When cubic CaO(100) with a cubic RbCl(100) overlayer is calculated with r²SCAN+rVV10, the W_sep is 0.269 J/m^2, the shortest interfacial contact distance is 3.08 Å and the interface dipole (ID) is -0.681 eV. When cubic BaMoO3(111) with a hexagonal Ti(0001) overlayer is calculated with r²SCAN+rVV10, the W_sep is 3.35 J/m^2, the shortest interfacial contact distance is 1.96 Å and the work function of Ti minus that of BaMoO3 is 0.816 eV. When cubic Rb2PbCl6(100) with a B1 KF(100) overlayer is calculated with r²SCAN+rVV10, the W_sep is 0.198 J/m^2, the shortest interfacial contact distance is 2.72 Å and the interface dipole (ID) is -0.220 eV. We ran r²SCAN+rVV10 on PbFCl-type LaSF(001) with a tetragonal BiOI(001) overlayer, lattice match 2 and found that its W_sep is 0.220 J/m^2, its shortest interfacial contact distance is 3.64 Å and its interface dipole (ID) is -0.183 eV. We ran r²SCAN+rVV10 on cubic BaS(100) with a cubic SrSe(100) overlayer, lattice match 2 and found that its W_sep is 0.338 J/m^2, its shortest interfacial contact distance is 3.21 Å and its interface dipole (ID) is 0.309 eV. We ran r²SCAN+rVV10 on hexagonal AlN(11-20) with a tetragonal Nb5Se4(100) overlayer (remark: this method failed a lab check: work of separation) and found that its W_sep is 0.204 J/m^2. When tetragonal GeO2(110) with a t-HfO2(100) overlayer is calculated with r²SCAN+rVV10, the W_sep is 1.62 J/m^2, the shortest interfacial contact distance is 1.79 Å and the interface dipole (ID) is -2.82 eV. When P-6m2 GaSe(0001) on P-3m1 SnS2(0001) is calculated with r²SCAN+rVV10, the W_sep is 0.271 J/m^2, the shortest interfacial contact distance is 3.77 Å and the interface dipole (ID) is -0.0685 eV. When Fm-3m CoSi2(111) on I4/mmm Ca4P2O(001) is calculated with r²SCAN+rVV10 (remark: this method failed a lab check: work of separation), the W_sep is 1.22 J/m^2. When cubic ScAuSn(110) with a cubic BaS(100) overlayer, lattice match 2 is calculated with r²SCAN+rVV10, the W_sep is 0.939 J/m^2, the shortest interfacial contact distance is 2.63 Å and the interface dipole (ID) is -2.27 eV. We ran r²SCAN+rVV10 on Fm-3m TaC(100) on I4/mmm MoSi2(001) and found that its W_sep is 3.61 J/m^2, its shortest interfacial contact distance is 1.88 Å and its work function of TaC minus that of MoSi2 is -0.896 eV. When orthorhombic AlGaN2(100) [wurtzite (11-20)] with an antifluorite Rh2P(110) overlayer is calculated with r²SCAN+rVV10 (remark: this method failed a lab check: work of separation), the W_sep is 2.03 J/m^2. When Aem2 Bi2TeO5(100) on Pbca PdS2(001) is calculated with r²SCAN+rVV10, the W_sep is 0.352 J/m^2, the shortest interfacial contact distance is 2.95 Å and the interface dipole (ID) is -0.0500 eV. We ran r²SCAN+rVV10 on hexagonal TlInS2(0001) with a rhombohedral Sb2Te3(0001) overlayer and found that its W_sep is 0.249 J/m^2, its shortest interfacial contact distance is 3.48 Å and its interface dipole (ID) is 0.390 eV. When Fm-3m NaCl(100) on R3m KBrO3(11-20) is calculated with r²SCAN+rVV10, the W_sep is 0.259 J/m^2, the shortest interfacial contact distance is 2.35 Å and the interface dipole (ID) is 0.0703 eV. We ran r²SCAN+rVV10 on monoclinic Nb2O5(100) with a trigonal GeO2(10-10) overlayer and found that its W_sep is 2.55 J/m^2, its shortest interfacial contact distance is 1.75 Å and its interface dipole (ID) is -1.06 eV.